Computed values

We ran transition-state theory on optB88-vdW//r2SCAN+rVV10 (no better than guessing on published processes) on the initial uptake of HfI4 after the inhibitor pyridine (100 Pa; a full layer wherever it stays) on bare Cu(111) surface relative to amorphous HfO<sub>2</sub> with 6.7 OH nm⁻² (precursor at 10 Pa) (remark: r2SCAN+rVV10 missed its lab check on sticking probabilities; first steps on ideal surfaces, not a film's selectivity; one patch of a glass that a learned potential made; this approach missed its lab check on selectivity; uptake on Cu(111) is rough; uptake on HfO2 may be too high) and found that its log10 of the ratio of the uptake rate on Cu(111) to that on HfO<sub>2</sub> at 150 °C is 0.0, its log10 of the ratio of the uptake rate on Cu(111) to that on HfO<sub>2</sub> at 250 °C is 0.0 and its log10 of the ratio of the uptake rate on Cu(111) to that on HfO<sub>2</sub> at 350 °C is -0.8.